- Pca2₁ HfO2 with 6.25% Ti on the cation sites, in-plane lattice fixed to the polar phase's (111) plane at +2% biaxial strain, most stable orientation of this phase, one Hf30Ti2O64 special quasirandom structure: r2SCAN+rVV10 (remark: not checked against measurements) shortest cell edge in the pseudocubic setting 5.036 angstrom, intermediate axis length of the pseudocubic unit cell 5.058 angstrom, long-axis lattice parameter of the pseudocubic cell 5.285 angstrom
- Ti-doped m-Hf0.5Zr0.5O2 (P21/c), 6.25 cat% Ti, in-plane lattice fixed to the polar phase's (001) plane at -1% biaxial strain, most stable orientation of this phase, one Hf15Zr15Ti2O64 special quasirandom structure: r²SCAN (remark: not checked against measurements) shortest cell edge in the pseudocubic setting 4.980 angstrom, intermediate axis length of the pseudocubic unit cell 5.212 angstrom, long-axis lattice parameter of the pseudocubic cell 5.312 angstrom
- Mg-doped tetragonal (P42/nmc) ZrO2 with Mg on 3.12% of cation sites and compensating vacancies on 1.56% of O sites, in-plane lattice fixed to the polar phase's (111) plane at -2% biaxial strain, most stable orientation of this phase, one Zr31MgO63 special quasirandom structure: PBEsol (remark: not checked against measurements) shortest cell edge in the pseudocubic setting 5.056 angstrom, intermediate axis length of the pseudocubic unit cell 5.057 angstrom, long-axis lattice parameter of the pseudocubic cell 5.172 angstrom
- oxygen-deficient antipolar Pbca ZrO2 with cation fractions of 6.25% Y and 3.12% Ce compensated by vacancies at 1.56% of the oxygen positions, cell and ions relaxed to zero stress, single Zr29Y2CeO63 SQS cell: LDA shortest cell edge in the pseudocubic setting 5.024 angstrom, intermediate axis length of the pseudocubic unit cell 5.078 angstrom, long-axis lattice parameter of the pseudocubic cell 5.224 angstrom